DFT results

Compound  Symmetry  Functional  Result
YCoRh₂C  P4/mmm  DFT (r2SCAN)  mean interband ε2 from 800 to 2500 nm 31
LaMgIn₂  P4/mmm  DFT (r2SCAN)  mean Bader charge (La) 1.12 e; mean Bader charge (Mg) 1.10 e; mean Bader charge (In) -1.11 e